Crystal  Symmetry  Case  Theory  Result
In<sub>5</sub>Ag<sub>2</sub>  C2/m, No. 12  -  r²SCAN  a-axis lattice constant 10.19 angstrom; lattice parameter b 4.430 angstrom; c lattice constant 7.196 angstrom
BiSbAsPO<sub>8</sub>  Pm, No. 6  -  r²SCAN+D4  enthalpy of formation -1.8 eV per atom
TiBe<sub>12</sub>  I4/mmm, No. 139  neutral Ti-site vacancy, 52-atom supercell, Be-rich conditions  SevenNet-0 (machine-learned potential)  defect formation enthalpy ΔH<sub>f</sub> 1.3 eV
orthorhombic CaCl<sub>2</sub> (0 0 1)  Pnnm, No. 58  film thickness 10.3 Å  optB88-vdW  electron affinity (EA) 1.7 eV